Computed values

Ru(CH2CHCHCH2)(CO)2(ads) → Ru(CH2CHCHCH2)(CO)(ads) + CO(ads) on Ru(0001) was studied in rev-vdW-DF2 (remark: this method missed its lab check), where its activation barrier from the adsorbed reactant equals 0.34 eV.
adsorbed NH2 on clean In0.5Ga0.5As(110) (molecular adsorption, coverage 0.69 nm⁻²) was studied in r2SCAN+rVV10 (remark: this method missed its lab check; the alloy is an ordered stand-in), where its adsorption energy (negative if bound) equals -1.83 eV.
Within HSE06 on r2SCAN geometries, an O atom (bonded to 2 Ga and 1 Zn; 1.82 Å from the defect) at interstitial H (charge -1; as a hydroxyl; nearest metals Ga at 2.4 Å, Zn at 2.5 Å, Zn at 2.6 Å, Ga at 2.8 Å and Ga at 3.0 Å) in amorphous InGaZnO_x (In/Ga/Zn molar ratio 1/1/4) (remark: such values missed their lab check; a learned potential made the glass; it may ionize in a larger cell; metals trap two of the electrons, and in HSE06 such forms are almost never as stable as charge +1) is found to have a quadrupole coupling C_Q of ¹⁷O of 4.77 MHz.
Within DD-r2SCAN, a Sb dopant on a Zr site (Sb_Zr) in m-ZrO2 (most stable configuration of each charge state) (remark: not checked against measurements) is found to have a relaxation volume (charge -1, Fermi level at the valence band top) of 11.3 Å³, a relaxation volume (charge -1, Fermi level at the conduction band bottom) of 11.0 Å³, a slope of the formation energy with tensile biaxial strain in the (001) plane (charge -1, Fermi level at the valence band top) of -163 meV/% and a slope of the formation energy with tensile strain under uniaxial stress along [100] (charge -1, Fermi level at the valence band top) of -103 meV/%.
Within rev-vdW-DF2, Ni(111) with adsorbed CCHC is found to have a shortest bond from adsorbate C to surface Ni of 1.84 Å, a C-C bond length within the adsorbate of 1.43 Å and a C-H bond length within the adsorbate of 1.10 Å.
the reaction SiBr* → Br* + Si* on Mo(321) was studied in harmonic transition-state theory on optB88-vdW//rev-vdW-DF2 (remark: the same calculation in rev-vdW-DF2 missed its lab check on barriers; the saddle is mainly another motion than the bond's breaking), where its log10 of the forward rate constant in s⁻¹ (200 °C) equals 10.2, its log10 of the forward rate constant in s⁻¹ (300 °C) equals 10.6, its log10 of the forward rate constant in s⁻¹ (400 °C) equals 10.8 and its log10 of the backward rate constant in s⁻¹ (300 °C, per site at unit coverages) equals -7.9.
A Sb dopant on a Ta site (Sb_Ta) in B-Ta2O5 was studied in HSE, where its lowest stable charge equals -2 e.
Within r2SCAN+rVV10, atomic Cl adsorbed on α-cristobalite SiO2(101) with 4.9 OCH3 per nm² (adsorbate density 0.61 nm^-2) (remark: at best metastable, as a reacted form is lower in r2SCAN+rVV10) is found to have a net Bader charge on the adsorbate of -0.40 e, a vacuum level shift on adsorption of 0.41 eV and a magnitude of the adsorbate's Hirshfeld spin moment of 0.37 μB.
the gas-phase dissociative electron attachment e⁻ + InCl2(OSiMe3) → InCl(OSiMe3) + Cl⁻ was studied in B2GP-PLYP-D3(BJ)//ωB97X-D3(BJ) (remark: not checked against measurements), where its thermochemical threshold energy at 0 K equals 0.18 eV.
Within r2SCAN + T-matrix and Boltzmann transport, a Se dopant on a C site (Se_C) in 4H-SiC (P6_3mc) (4H phase, 1×10²⁰ cm⁻³ defects on C h sites, charge state +2, without free-carrier scattering, orientationally averaged) (remark: this method missed its lab check on dopants that give free carriers) is found to have a lattice thermal conductivity at 300 K (with only the defect's mass change) of 192 W/(m K).
an interstitial B atom beneath the Cu(111) surface (most stable subsurface site within 2.15 Å of the surface, 2.0 B per nm²) was studied in rev-vdW-DF2, where its largest displacement of a host atom equals 0.81 Å and its strain energy of the host lattice equals 0.92 eV.
Within HSE06 on r2SCAN geometries, an O atom (bonded to 2 In, 1 Ga and 1 Zn; 3.66 Å from the defect) at an O vacancy (charge 0; the missing O was bonded to 2 In and 1 Ga; nearest metals In at 1.7 Å, In at 1.8 Å, Ga at 2.4 Å, Ga at 3.5 Å and In at 3.7 Å) in a-InGaZnO4 model prepared by cooling at 270 K/ps (remark: such values missed their lab check; a learned potential made the glass; includes a lasting rearrangement of the glass) is found to have a quadrupole coupling C_Q of ¹⁷O of 2.31 MHz.